Computed values

crystal & space group & theory & result \\
\hline
Ir3Ge & I4/mcm & r²SCAN, with independent particles & imaginary part of the film's refractive index at 193 nm 2.07; film RI at 193 nm 1.69; layer thickness d (OD = 3, λ = 193 nm) 52 nm \\
SrCu2S2 & P-3m1 & r²SCAN with the gap of HSE06, with independent particles & imaginary part of the film's refractive index at 193 nm 1.03; film RI at 193 nm 2.30 \\
MAB phase Mo2AlB2 & - & r²SCAN+rVV10, with independent particles & imaginary part of the film's refractive index at 193 nm 2.13; film RI at 193 nm 2.50; layer thickness d (OD = 3, λ = 193 nm) 48 nm \\
ordered KInTe0.5S1.5 & C2/c & r²SCAN+rVV10 with the gap of HSE06, with independent particles & imaginary part of the film's refractive index at 193 nm 1.48; film RI at 193 nm 2.35 \\
Sb4O4BrF3 & P21/m & r²SCAN+rVV10 with the gap of HSE06, with independent particles & imaginary part of the film's refractive index at 193 nm 1.18; film RI at 193 nm 2.28 \\
Lu3HfPt4Sn4 & P-43m & r²SCAN, with independent particles & imaginary part of the film's refractive index at 193 nm 2.15; film RI at 193 nm 1.84; layer thickness d (OD = 3, λ = 193 nm) 50 nm \\
Ba3Nb6Si4O26 & P-62m & r²SCAN with the gap of HSE06, with independent particles & imaginary part of the film's refractive index at 193 nm 1.49; film RI at 193 nm 1.92 \\
Mg2Hf2Te4IBr3 & P-3m1 & r²SCAN+rVV10, with independent particles & imaginary part of the film's refractive index at 193 nm 1.18; film RI at 193 nm 2.26 \\
VSi2O6 & C2/c & r²SCAN+U with the gap of HSE06, with independent particles & imaginary part of the film's refractive index at 193 nm 0.48; film RI at 193 nm 1.79 \\
Fe7TaO12 & P1 & r²SCAN with the gap of HSE06, with independent particles & imaginary part of the film's refractive index at 193 nm 1.26; film RI at 193 nm 2.05 \\
hcp Co & P63/mmc & r²SCAN, with independent particles & imaginary part of the film's refractive index at 193 nm 1.42; film RI at 193 nm 1.11; layer thickness d (OD = 3, λ = 193 nm) 78 nm \\
FePdSi & P-62m & r²SCAN, with independent particles & imaginary part of the film's refractive index at 193 nm 1.80; film RI at 193 nm 1.84 \\
lithium thiogallate & I-42d & r²SCAN with the gap of HSE06, with independent particles & imaginary part of the film's refractive index at 193 nm 1.24; film RI at 193 nm 2.86 \\
GdAlWO6 & Pna21 & r²SCAN with the gap of HSE06, with independent particles & imaginary part of the film's refractive index at 193 nm 1.21; film RI at 193 nm 2.04 \\
Li2Ba6AgRe3N12 & P21/m & r²SCAN with the gap of HSE06, with independent particles & imaginary part of the film's refractive index at 193 nm 1.17; film RI at 193 nm 2.25 \\
NaGaI4 & I-4 & r²SCAN with the gap of HSE06, with independent particles & imaginary part of the film's refractive index at 193 nm 1.12; film RI at 193 nm 2.57 \\
SrZn2N2 & P-3m1 & r²SCAN with the gap of HSE06, with independent particles & imaginary part of the film's refractive index at 193 nm 1.27; film RI at 193 nm 1.99 \\
RhPdIn2 & Fm-3m & r²SCAN+rVV10, with independent particles & imaginary part of the film's refractive index at 193 nm 2.05; film RI at 193 nm 2.14; layer thickness d (OD = 3, λ = 193 nm) 51 nm \\
Ba2OSe & P4/nmm & r²SCAN+rVV10 with the gap of HSE06, with independent particles & imaginary part of the film's refractive index at 193 nm 1.32; film RI at 193 nm 2.10 \\
Sc4Ga4Ti7GeNb4Sb4O48 & Cm & r²SCAN with the gap of HSE06, with independent particles & imaginary part of the film's refractive index at 193 nm 1.14; film RI at 193 nm 2.18 \\
Li4Cu2Te3 & P-3m1 & r²SCAN+D4 with the gap of HSE06, with independent particles & imaginary part of the film's refractive index at 193 nm 2.13; film RI at 193 nm 2.79 \\
Ca5MgZn8O2N8 & P63mc & r²SCAN with the gap of HSE06, with independent particles & imaginary part of the film's refractive index at 193 nm 1.18; film RI at 193 nm 2.21 \\
Rh4AgIn5 & R-3m & r²SCAN, with independent particles & imaginary part of the film's refractive index at 193 nm 1.98; film RI at 193 nm 1.94; layer thickness d (OD = 3, λ = 193 nm) 53 nm \\
CuTaO3 & R-3c & r²SCAN+U with the gap of HSE06, with independent particles & imaginary part of the film's refractive index at 193 nm 0.97; film RI at 193 nm 2.57 \\
Cu7Ag & Fm-3m & r²SCAN, with independent particles & imaginary part of the film's refractive index at 193 nm 1.52; film RI at 193 nm 1.02 \\
Ga11Ti2V11O48 & P1 & r²SCAN with the gap of HSE06, with independent particles & imaginary part of the film's refractive index at 193 nm 1.17; film RI at 193 nm 2.21 \\
NaPb2ReO6 & Pa-3 & r²SCAN with the gap of HSE06, with independent particles & imaginary part of the film's refractive index at 193 nm 1.05; film RI at 193 nm 1.84 \\
GeNBr & Pca21 & r²SCAN with the gap of HSE06, with independent particles & imaginary part of the film's refractive index at 193 nm 0.72; film RI at 193 nm 2.15 \\
ordered LiInTe0.5S1.5 & C2 & r²SCAN+rVV10 with the gap of HSE06, with independent particles & imaginary part of the film's refractive index at 193 nm 1.68; film RI at 193 nm 2.36 \\
NbV2O7 & Pa-3 & r²SCAN, with independent particles & imaginary part of the film's refractive index at 193 nm 1.05; film RI at 193 nm 1.54 \\
GeSb2O5 & Cmc21 & r²SCAN+rVV10 with the gap of HSE06, with independent particles & imaginary part of the film's refractive index at 193 nm 0.97; film RI at 193 nm 2.43 \\
TaFeB3 & Cmcm & r²SCAN, with independent particles & imaginary part of the film's refractive index at 193 nm 2.03; film RI at 193 nm 2.19; layer thickness d (OD = 3, λ = 193 nm) 51 nm \\